DFT results

[r²SCAN] tetragonal FeNaN in No. 131: density = 3.67 g/cm³, cohesive energy = 3.47 eV/atom, states at Fermi level = 0.666 per eV per atom
[r²SCAN+U] hexagonal CoO in No. 194: density = 6.41 g/cm³, energy above competing phases = 57 meV/atom; vs measured: CoO (Fm-3m): density 6.46 g/cm³
[r²SCAN] tetragonal AgUO₆P in No. 129: density = 4.18 g/cm³, energy above competing phases = -21 meV/atom, cohesive energy = 5.62 eV/atom
[r²SCAN] EuSc2ThO6 in Pmn21: density = 7.19 g/cm³, energy above competing phases = 44 meV/atom, cohesive energy = 7.09 eV/atom
[r²SCAN] hexagonal Fe₃ScC₂ in No. 191: density = 6.69 g/cm³, energy above competing phases = 247 meV/atom, cohesive energy = 5.52 eV/atom, states at Fermi level = 0.43 per eV per atom
[r²SCAN] tetragonal GaBP₂O₈ in No. 82: density = 3.00 g/cm³, energy above competing phases = 15 meV/atom, cohesive energy = 5.59 eV/atom
[r²SCAN+rVV10] CsNaSn2Se5 in C2: density = 4.78 g/cm³, cohesive energy = 3.29 eV/atom
[r²SCAN+rVV10] orthorhombic MgKCl₃: density = 2.39 g/cm³, energy above competing phases = 10 meV/atom, cohesive energy = 3.62 eV/atom; vs measured: density 2.34 g/cm³ (orthorhombic perovskite, single crystal, direct density measurement)
[r²SCAN+rVV10] Y2C in Fd-3m: density = 4.61 g/cm³, energy above competing phases = 17 meV/atom, cohesive energy = 5.88 eV/atom, states at Fermi level = 0.62 per eV per atom
[r²SCAN] orthorhombic Li₂Si₂O₅ in No. 37: density = 2.46 g/cm³, energy above competing phases = -2 meV/atom, cohesive energy = 5.80 eV/atom; vs measured: density 2.454 g/cm³ (orthorhombic)
[r²SCAN] BaGaSn2 in I4/mmm: density = 5.86 g/cm³, cohesive energy = 3.26 eV/atom, states at Fermi level = 0.40 per eV per atom
[r²SCAN] cubic TlTi₃ in No. 221: density = 7.67 g/cm³, energy above competing phases = -51 meV/atom, cohesive energy = 4.11 eV/atom, states at Fermi level = 0.43 per eV per atom